compound	symmetry	case	theory	result	expt.
Ti4CdSnC2	P-6m2	-	WC	computed energy band gap 0.00 eV	-
BaSrZr2O6	Pmm2	-	vdW-DF-cx	computed energy band gap 3.19 eV	-
PbTiO3	Amm2	+1.5% biaxial strain in the (001) plane	GW (G0W0 from PBE)	computed energy band gap 3.99 eV	-
Zr3HfSe8	R-3m	+5.4% shear deformation between [0001] and [1-100]	r2SCAN+rVV10	computed energy band gap 0.00 eV	-
sphalerite (ZnS)	-	(001) plane strained biaxially by -3.6%	LDA	computed energy band gap 2.07 eV	unstrained ZnS (sphalerite, F-43m): band gap 3.6 eV
Sn8AuNi	C222	uniaxial [010] strain of -2.25%	GGA-PBEsol	longest Ni bond length in the first coordination shell 2.702 Å; ⟨ε⊥⟩ 0.571 %	-
orthorhombic NaOH	-	+5.4% shear deformation between [100] and [010]	HSE06@PBE	computed min. direct gap 4.588 eV	-
Hf2SrBaO6	Fm-3m	(111) plane strained biaxially by -1%	GGA-PBE	E_strained − E_unstrained 2.906 meV per atom; ⟨σ∥⟩ (tension positive) -3.060 GPa	-